At the DFT (r2SCAN) level, the Σ5 (310)[001] symmetric tilt CSL boundary in L1₂ Al3Sc with Al substituted by Cl (substitutional at an Al site 1.0 Å from the GB plane, one solute per 1.06 nm²) (remark: not checked against measurements) shows a segregation energy relative to a substitutional site in bulk Al3Sc (negative = favorable segregation) of -1.97 eV.